Formula & Space group & Theory & E_f [eV per atom] \\
\hline
CoSr2TeO6 & P-1 & r2SCAN+U & -2.24 \\
magnesium indium sulfide & P-1 & r2SCAN+rVV10 & -1.03 \\
C4H3BrClN3 & P21/c & r2SCAN+rVV10 & -0.07 \\
Mg3Pt12Bi & P4/mmm & r2SCAN & -0.49 \\